Calculated properties

| formula | symmetry | case | method | remark | result |
|---|---|---|---|---|---|
| ferroelectric orthorhombic HfO₂ | - | Ti-for-Hf substitution, charge -2, spin 1, about C1 symmetry, nucleus: O with 3 Hf at 2.03 to 2.14 Å, 3.55 Å from the atom with the most spin | PBEsol on HSE06 geometries | the electron may be partly the host's own | isotropic ¹⁷O HFCC -3.40 MHz; anisotropic part b of the ¹⁷O hyperfine interaction (A∥ = a_iso + 2b) -0.65 MHz; eQV_zz/h at the ¹⁷O nucleus 1.33 MHz; site spin magnetisation (Voronoi-cell integration) 0.017 electrons |
| alpha-Al₂O₃ | R3̄c | Ga-Ga pair (Ga_Al–Ga_Al), charge -1, spin 1/2, about C1 symmetry, nucleus: O with 3 Al at 1.81 to 1.92 Å and 1 Ga at 1.98 Å, 1.98 Å from the atom with the most spin | r2SCAN on HSE06 geometries | this charge is never the stable one; in a test radical the isotropic part was over 25% off the all-electron value | isotropic ¹⁷O HFCC -159 MHz; anisotropic part b of the ¹⁷O hyperfine interaction (A∥ = a_iso + 2b) -14.9 MHz |
| monoclinic ZrO₂ | - | Nb-Cl pair (Nb_Zr–Cl_O), charge 0, spin 1, on the O site with 3 Zr at a mean 2.09 Å, about C1 symmetry, nucleus: O with 3 Zr at 2.15 to 2.24 Å and 1 Nb at 2.24 Å, 2.24 Å from the atom with the most spin | DD-PBE0 on HSE06 geometries | - | isotropic ¹⁷O HFCC 1.07 MHz; anisotropic part b of the ¹⁷O hyperfine interaction (A∥ = a_iso + 2b) 1.16 MHz; eQV_zz/h at the ¹⁷O nucleus -1.37 MHz; site spin magnetisation (Voronoi-cell integration) 0.046 electrons |